- CsYHgSe3 (Cmcm): r2SCAN+rVV10 vibrational free energy (50 K) 18 meV/atom, vibrational free energy (100 K) 10 meV/atom, vibrational free energy (200 K) -20 meV/atom, vibrational free energy (298 K) -61 meV/atom, vibrational free energy (600 K) -234 meV/atom, vibrational free energy (1000 K) -522 meV/atom
- Tl2AcPu3O12 (R-3m): r²SCAN vibrational free energy (50 K) 50 meV/atom, vibrational free energy (100 K) 46 meV/atom, vibrational free energy (200 K) 28 meV/atom, vibrational free energy (298 K) 2 meV/atom, vibrational free energy (600 K) -117 meV/atom, vibrational free energy (1000 K) -332 meV/atom
- bismuth scandate (R3c, #161): r²SCAN vibrational free energy (50 K) 56 meV/atom, vibrational free energy (100 K) 53 meV/atom, vibrational free energy (200 K) 42 meV/atom, vibrational free energy (298 K) 22 meV/atom, vibrational free energy (600 K) -78 meV/atom, vibrational free energy (1000 K) -267 meV/atom
- Al2SrSb2 (R-3m, #166): r2SCAN+rVV10 vibrational free energy (50 K) 30 meV/atom, vibrational free energy (100 K) 25 meV/atom, vibrational free energy (200 K) 3 meV/atom, vibrational free energy (298 K) -29 meV/atom, vibrational free energy (600 K) -171 meV/atom, vibrational free energy (1000 K) -418 meV/atom
- Sn3BaS6 (P2_1/m, #11): r2SCAN+rVV10 vibrational free energy (50 K) 32 meV/atom, vibrational free energy (100 K) 27 meV/atom, vibrational free energy (200 K) 7 meV/atom, vibrational free energy (298 K) -23 meV/atom, vibrational free energy (600 K) -159 meV/atom, vibrational free energy (1000 K) -399 meV/atom
- VCrS3 (P2_1/m, #11): r²SCAN vibrational free energy (50 K) 47 meV/atom, vibrational free energy (100 K) 45 meV/atom, vibrational free energy (200 K) 34 meV/atom, vibrational free energy (298 K) 14 meV/atom, vibrational free energy (600 K) -88 meV/atom, vibrational free energy (1000 K) -281 meV/atom
- VSb2O5 (Pnma): r2SCAN+U vibrational free energy (50 K) 65 meV/atom, vibrational free energy (100 K) 63 meV/atom, vibrational free energy (200 K) 51 meV/atom, vibrational free energy (298 K) 31 meV/atom, vibrational free energy (600 K) -64 meV/atom, vibrational free energy (1000 K) -246 meV/atom
- CdNdCsTe3 (Cmcm, #63): r2SCAN+rVV10 vibrational free energy (50 K) 14 meV/atom, vibrational free energy (100 K) 5 meV/atom, vibrational free energy (200 K) -29 meV/atom, vibrational free energy (298 K) -75 meV/atom, vibrational free energy (600 K) -260 meV/atom, vibrational free energy (1000 K) -566 meV/atom
- InBi3Se6 (R3m, #160): r2SCAN+rVV10 vibrational free energy (50 K) 19 meV/atom, vibrational free energy (100 K) 11 meV/atom, vibrational free energy (200 K) -18 meV/atom, vibrational free energy (298 K) -58 meV/atom, vibrational free energy (600 K) -228 meV/atom, vibrational free energy (1000 K) -512 meV/atom
- BiGa8As7 (F-43m, #216): r²SCAN vibrational free energy (50 K) 31 meV/atom, vibrational free energy (100 K) 27 meV/atom, vibrational free energy (200 K) 8 meV/atom, vibrational free energy (298 K) -23 meV/atom, vibrational free energy (600 K) -158 meV/atom, vibrational free energy (1000 K) -396 meV/atom
- Heusler InAu2Sc: r²SCAN vibrational free energy (50 K) 17 meV/atom, vibrational free energy (100 K) 8 meV/atom, vibrational free energy (200 K) -24 meV/atom, vibrational free energy (298 K) -68 meV/atom, vibrational free energy (600 K) -246 meV/atom, vibrational free energy (1000 K) -543 meV/atom
- MoAl12 (Im-3): r²SCAN vibrational free energy (50 K) 44 meV/atom, vibrational free energy (100 K) 43 meV/atom, vibrational free energy (200 K) 32 meV/atom, vibrational free energy (298 K) 11 meV/atom, vibrational free energy (600 K) -93 meV/atom, vibrational free energy (1000 K) -290 meV/atom